Computed values

Calculations on USnO (P4/nmm) with r2SCAN yield a volume of 21.0 Å3/atom.
With r²SCAN+rVV10, we obtain for AlK₈Sb₄ (Fd-3m, No. 227) a volume of 39.9 Å3/atom.
Calculations on TlIBr₄ (C2/c, No. 15) with r²SCAN+rVV10 yield a volume of 39.6 Å3/atom.
Calculations on FeNiMg₃₀O₃₂ (P4/mmm, No. 123) with r²SCAN+U yield a volume of 9.3 Å3/atom.
With r2SCAN, we obtain for Cu₈SrP₄ (I4/m, No. 87) a volume of 14.9 Å3/atom.
Calculations on VHf₃C₂As₂ (P3m1, No. 156) with r2SCAN yield a volume of 14.9 Å3/atom.
With r2SCAN, we obtain for Ir₄NiLa₂Si₃ (P-4m2, No. 115) a volume of 17.5 Å3/atom.
With r2SCAN, we obtain for Cs₃Sn₂S₂O₈Cl₃ (C2/m, No. 12) a volume of 23.8 Å3/atom.